DFT results

Al10CoMo in R-3, Zn_Al defect (next to 9 Al and 3 Co), 10% Zn doping by DFT-r2SCAN -> a-axis lattice constant 4.851 angstrom, c 25.69 angstrom, mean distance between the dopant and its 12 nearest neighbours 2.723 angstrom, relative change in volume per atom -1.064 %